| compound | space group | case | theory | result |
|---|---|---|---|---|
| hexagonal titanium nickel silicide (TiNiSi) | P-62m, #189 | - | HLE17 | density of states within about 0.4 eV of the Fermi level 0.734 states/eV per atom |
| cubic palladium bismuth selenide (PdBiSe) | P213, #198 | - | optB88-vdW | density of states within about 0.4 eV of the Fermi level 0.416 states/eV per atom |
| Ta3NbCr3 | P-6m2 | - | MS-B86bl | density of states within about 0.4 eV of the Fermi level 0.858 states/eV per atom |
| hexagonal Zr10Ga3Bi3 intermetallic | P-62m, #189 | - | optB88-vdW | density of states within about 0.4 eV of the Fermi level 0.667 states/eV per atom |
| La2Cu3Al | P63/mmc | - | r²SCAN+SOC | density of states within about 0.4 eV of the Fermi level 0.467 states/eV per atom |
| rhombohedral In5N3As2 | R-3m, #166 | - | DFT (r2SCAN) | density of states within about 0.4 eV of the Fermi level 0.242 states/eV per atom |
| MoSi2-type AlAu2 | - | point defect As_Al, site fraction 1/9 | DFT (r2SCAN) | density of states within about 0.4 eV of the Fermi level 0.249 states/eV per atom |
| monoclinic hafnium titanium tungsten arsenide (HfTiW2As4) | Cm, #8 | - | DFT-PBEsol | density of states within about 0.4 eV of the Fermi level 0.419 states/eV per atom; energy of mixing from TiWAs2 and HfWAs2 in the Pmc21 structure 9.790 meV/atom |
| rhombohedral Ag4Cu3 intermetallic | R-3m, #166 | point defect V_Cu (q = 0) (next to 12 Cu), cell size N_atoms = 28 | DFT (LDA) | density of states within about 0.4 eV of the Fermi level 0.287 states/eV per atom |
| tetragonal CeRhIn5 intermetallic | P4/mmm, #123 | point defect Ru_Rh, site fraction 1/4 | DFT (LDA) | density of states within about 0.4 eV of the Fermi level 1.339 states/eV per atom; spin polarisation near the Fermi level 32.16 %; net spin moment of the cell 2.23 μB; largest spin moment on one atom 0.482 μB |
| Ni2CuTe6 | C2/m | - | rVV10 | density of states within about 0.4 eV of the Fermi level 0.620 states/eV per atom |
| tetragonal ScFe12 intermetallic | I4/mmm, #139 | point defect Ru_Fe (site 3 of 3), site fraction 1/24 | DFT (r2SCAN) | density of states within about 0.4 eV of the Fermi level 0.653 states/eV per atom; spin polarisation near the Fermi level -17.90 %; net spin moment of the cell 55.64 μB; largest spin moment on one atom 2.743 μB |